Calculated properties

Calculations on a (0001)-oriented surface of Ca$_2$Pd$_6$Sn (No. 164) (film thickness 6.0 Å) with TM (remark: doubtful: it includes the strain energy of another functional's geometry) yield an E$_{surf}$ of 1.24 J/m^2.

With r2SCAN, we obtain for FeRu$_5$Sn$_6$ (No. 12) a calculated electronic band gap of 0.00 eV.

Calculations on the (10-10) surface of Ti3MoAl2 (P-3m1) (15.4 Å film) with r2SCAN yield an E$_{surf}$ of 2.42 J/m^2.

Experiment gives La2Si2O7 (monoclinic, P21/c) a density of 4.85 g/cm³. With r2SCAN, we obtain for La2Si2O7 (C2/m) a density of 4.587 g/cm3, a mean nearest-neighbour (NN) spacing of 1.772 angstrom, a lattice constant a of 7.262 angstrom, a unit-cell edge length b of 9.486 angstrom, a unit cell dimension c of 4.772 angstrom and a β (conventional cell) of 100.8 deg.

With HSE06, we obtain for the (10-11) surface of Ti2Pd2Sn (R-3m) (11.1 Å film) an average DOS within approximately ±0.2 eV of the Fermi level of 0.290 states/eV per atom, a spin polarization around the Fermi energy of 59.32 % and a highest spin moment of any atom of 1.421 μ_B.

Calculations on ZrAg$_2$In (No. 99) with MS-PBEl (remark: doubtful: it includes the strain energy of another functional's geometry) yield a formation energy of -0.15 eV atom⁻¹.

With PBEsol, we obtain for C$_{i}^{0}$ in Ta$_4$Cr$_9$ (No. 166) (supercell size: 52 atoms) an average DOS within approximately ±0.4 eV of the Fermi level of 0.891 states/eV per atom.

With HSE06, we obtain for a (10$\bar{1}$1)-oriented surface of yttrium scandate (No. 148) (film thickness 18.2 Å) an electron affinity of 1.20 eV.

With r2SCAN, we obtain for Mo substituting for P in CuPN2 (I-42d) (25% Mo) a lattice constant a of 4.473 angstrom, a unit cell dimension c of 8.163 angstrom, an average distance from the dopant site to its 4 nearest neighbors of 1.937 angstrom and a change in cell volume per atom of 6.695 %.

With LDA, we obtain for Cd$_{Mg}$ in MgLa$_2$GeO$_6$ (No. 148) (1 out of 4) (remark: doubtful: it includes the strain energy of another functional's geometry) an energy of substitution of 4.66 eV.

With LDA, we obtain for Hg substituting for Ga in Sc2Ag3Ga2 (C2/m) (1 in 8) an average DOS within approximately ±0.4 eV of the Fermi level of 0.576 states/eV per atom.

With PBEsol, we obtain for Ca$_{i}^{0}$ in Ca$_6$VO$_8$ (No. 139) (supercell size: 30 atoms) (remark: doubtful: the average over energy may be far from the value at the Fermi level itself, and can even change the other way) an average DOS within approximately ±0.4 eV of the Fermi level of 0.192 states/eV per atom.